Computed values

Ca4N2ClI (R-3m), -2.4% biaxial strain in the (11-20) plane by SevenNet-l3i5 (machine-learned potential) => energy relative to the unstrained cell 8.754 meV/atom, mean in-plane stress, positive in tension -2.842 GPa
magnesium zinc oxide (MgZn2O3) (I-4m2, tetragonal), (001) in-plane biaxial strain of -2% by rigid-ion Morse (force field) => energy relative to the unstrained cell 2.434 meV/atom, mean in-plane stress, positive in tension -1.734 GPa